Calculated properties

Crystal	Symmetry	Case	Method	Result	measured
KO₃Cl phase II	R3m	-	LDA	electron effective mass 0.95 m₀	-
Ga₃AlO₆	Cm	Sc-for-Ga substitution (site 3 of 3), substitution level 1/9	PBEsol	substitution energy E_sub -3.3 eV	-
WSiC₂	P3m1	neutral antisite C on the W sublattice (site 2 of 2), 32 atoms per supercell	PBE	electronic density of states near the Fermi level (within about 0.4 eV) 0.307 states/eV per atom	-
InGaP₂	Cm	-	PBEsol	calculated energy band gap 0.5 eV	InGaP2 (phase not stated): band gap 1.8 eV